DFT results

formula, symmetry, system, theory, remark, formation energy [eV]
CsAuSe2S, C2/c, "neutral S vacancy, 30-atom cell, from the pure elements", DFT (r2SCAN), -, 0.25
pyrope garnet Mg3Al2Si3O12, -, "neutral antisite Al on the Si sublattice, 80-atom cell, μ_i = μ_i(pure element)", DFT (r2SCAN), -, 2.81
trigonal Ga3PAs2, No. 156, "neutral antisite P on the Ga sublattice (site 2 of 6), 36-atom cell, μ_i = μ_i(pure element)", PET-OMat-S (machine-learned potential), -, 2.45
tetragonal TaIr2Ga, No. 123, "neutral Ta vacancy, 32-atom cell, μ_i = μ_i(pure element)", SevenNet-l3i5 (machine-learned potential), -, 2.10
LiBaOH, P4/nmm, "neutral O vacancy, 32-atom cell, from the pure elements", N12, doubtful: it includes the strain energy of another functional's geometry, 6.16
YMnGe, Pnma, "neutral Ge vacancy, 24-atom cell, from the pure elements", r²SCAN+rVV10, doubtful: it includes the strain energy of another functional's geometry, 3.59
tetragonal TaNb8, No. 139, "neutral Nb vacancy (next to 8 Nb), 27-atom cell, Ta-rich growth conditions", DFT (r2SCAN), -, 2.95
orthorhombic In5Ga2P5As2, No. 44, "neutral Ga vacancy (next to 4 P), 28-atom cell, μ_i = μ_i(pure element)", PET-MAD-S 1.6 (machine-learned potential), -, 4.52